Computed values

When MgCdTe2 (R3m, rhombohedral) (constrained to the MgZnTe2 lattice) is calculated with DFT-PBEsol, the mean nearest-neighbour distance is 2.701 angstrom and the mean distance d_avg of the 4 nearest atoms from the Cd site is 2.727 angstrom.
When perovskite SrVO3 (ferromagnetic) is calculated with DFT-r2SCAN (remark: doubtful), the max. atomic spin moment m_s is 1.017 Bohr magnetons.
We ran DFT-PBE on Cd2HfSnO6 (P4/m) (remark: doubtful: it includes the strain energy of another functional's geometry) and found that its heat of formation is -1.86 eV/atom.
We ran DFT-PBEsol on barium monogermanide (Cmcm, orthorhombic) ([001] axis strained uniaxially by -1%) and found that its total density of states (TDOS) at E_F is 0.379 states/eV per atom, its total energy per atom referenced to zero strain is 0.657 meV per atom and its tension-positive uniaxial stress is -0.557 GPa.
When Pb2CGe (P3m1, trigonal) is calculated with optB86b-vdW, the heat of formation is 0.97 eV/atom.
When InBAsP (Pmm2) is calculated with DFT-PBE, the V/N is 19.8 A^3/atom.
When Nb2RuCo (P4/mmm, tetragonal) is calculated with DFT-PBEsol (remark: not the ground state; doubtful), the net spin moment is 0.38 Bohr magnetons per atom.
When Co3NiSi8 (Cmmm) is calculated with revPBE, the density of states within about 0.4 eV of the Fermi energy is 0.284 states/eV per atom.
We ran DFT-PBE on Pb2HfSnO6 (P4/mmm, tetragonal) and found that its calculated lowest direct bandgap is 2.441 eV.
We ran PBE+D3 on InAlP2 (P3m1) (+1% biaxial strain in the (0001) plane) and found that its total energy per atom referenced to zero strain is 2.186 meV per atom and its mean in-plane stress σ_∥ (positive = tensile) is 1.510 GPa.
We ran MS2 on AlAg (R-3m, rhombohedral) (constrained to the AlCu lattice) and found that its calculated E_g is 0.00 eV.
We ran WC on KBaTi2O6 (P4/mmm, tetragonal) ((001)-plane biaxial strain: +1.6%) and found that its density of states within about 0.2 eV of the Fermi energy is 0.484 states/eV per atom.